First-principles data

1. ZnCdCu2F8 (I422): r2SCAN meta-GGA (remark: doubtful: it includes the strain energy of another functional's geometry) mixing enthalpy with respect to I4/mcm CdCuF4 and I4/mcm ZnCuF4 5.555 meV/atom